Compound & Case & Functional & Remark & Result \\
\hline
bare Si(100)-p(2×2) surface with asymmetric dimers & one impact of a neutral 50 eV Ar atom, incident at 55° from the normal, on a line that passes 0.80 Å from Si at the top and 1.31 Å from Si 1.4 Å below the top, slab at 0 K, depths below the host's highest atom, negative above it & r2SCAN molecular dynamics & one trajectory, not a mean & slab kinetic energy at 0.8 fs 0.00 eV; slab kinetic energy at 5 fs 0.00 eV; slab kinetic energy at 9.2 fs 0.01 eV; slab kinetic energy at 13.5 fs 0.13 eV; slab kinetic energy at 18 fs 2.95 eV; slab kinetic energy at 19 fs 5.38 eV \\
GaN (wurtzite), Li content 4.17% and Ti content 8.33% of cation sites & fully relaxed, single Ga$_{42}$Ti$_{4}$Li$_{2}$N$_{48}$ SQS, single domain & DFT (r2SCAN) & not checked against measurements & stiffness coefficient C11 327 GPa; stiffness coefficient C12 126 GPa; stiffness coefficient C13 99 GPa; stiffness coefficient C33 351 GPa; stiffness coefficient C44 88 GPa \\